| Formula | Space group | Functional | Remark | Result |
|---|---|---|---|---|
| AlAs | Pa-3 | GGA-PBEsol | - | elastic constant C44 44.04 GPa |
| VNb<sub>2</sub>WO<sub>8</sub> | Pmmm | SevenNet-0 (machine-learned potential) | doubtful: it relaxed to a cell whose proportions differ from the given one's by over 8% | volume 12.2 Å³ per atom |